{"compound": "niobium tungsten molybdenum carbide NbW₄MoC₆", "space_group": "P6̄m2, #187", "system": "neutral Mo antisite on the W site (MoW) (site 2 of 2), 48-atom cell, from the pure elements", "method": "r2SCAN meta-GGA", "E_f [eV]": 0.03}
{"compound": "intermetallic TiV₄Mo₃", "space_group": "P4/mmm, #123", "system": "neutral Ti antisite on the vanadium site (Ti_V), 32-atom cell, from the pure elements", "method": "DFT (PBEsol)", "E_f [eV]": 0.16}